First-principles data

GGA-PBEsol gives Mn substituting for In in wurtzite InN (P63mc) (6.25% Mn) a computed E$_{gap}$ (HOMO-LUMO) of 0.000 eV.
HSE12s gives In3PSb2 (P3m1) a computed E$_{gap}$ (HOMO-LUMO) of 0.000 eV.